crystal, symmetry, system, theory, remark, energy of substitution [eV]
anti-bixbyite trimagnesium dinitride, -, "palladium atom occupying a magnesium lattice site (Pd_Mg), sublattice concentration 1/24", PET-OMAD-S+D3(BJ) (machine-learned potential), -, 3.7
La5AgPb3, P63/mcm, "Ca substituting for La (14-fold site), 1 in 20", r²SCAN+SOC, doubtful: it includes the strain energy of another functional's geometry, 0.0
InScN2, P1, "titanium atom occupying a scandium lattice site (Ti_Sc) (site 3 of 3), sublattice concentration 1/6", MACE-MPA-0 (machine-learned potential), -, 0.5
InAu2PdCo, P3m1, "magnesium atom occupying an indium lattice site (Mg_In), sublattice concentration 1/6", DFT (r2SCAN), -, -0.3
Rb2K4SbBi, P-6m2, "cesium atom occupying a rubidium lattice site (Cs_Rb) (next to 3 Bi and 6 K), sublattice concentration 1/6", hybrid DFT (HSE06), doubtful: it includes the strain energy of another functional's geometry, 0.1
InSrBa2, P4/mmm, "lanthanum atom occupying a strontium lattice site (La_Sr), sublattice concentration 1/8", hybrid DFT (HSE06), -, 1.1
B2 WMo, Pm-3m, "Ta substituting for W, 1 in 16", r²SCAN+SOC, -, -0.7
PNO, P3_2, "silicon atom occupying a phosphorus lattice site (Si_P), sublattice concentration 1/18", DFT (PBEsol), -, 0.0
Sr2AlNbO6, Fm-3m, "Ge substituting for Al, 1 in 4", DFT (PBEsol), -, 5.1
copper(II) metasilicate, Pmma, "germanium atom occupying an oxygen lattice site (Ge_O) (2-fold site), sublattice concentration 1/24", rVV10, not the ground state, 6.4
Pb2SeS, P4/nmm, "bismuth atom occupying a lead lattice site (Bi_Pb) (next to 1 S and 5 Se), sublattice concentration 1/16", MACE-MPA-0 (machine-learned potential), -, 0.6
AuRu2La5, Fmmm, "cobalt atom occupying a ruthenium lattice site (Co_Ru), sublattice concentration 1/8", MACE-MPA-0 (machine-learned potential), -, 0.7